- adsorbed Ni monomer at a type-B step (triangular microfacet) on Al(111): transition-state theory on r2SCAN+rVV10 (remark: this method missed its lab check on barriers; the adatom is metastable, as it's lower once it enters or rearranges the surface; only a scale, as the barrier is under 3 kT) terrace site-to-site jump frequency per path at 400 °C 3.3e+11 s⁻¹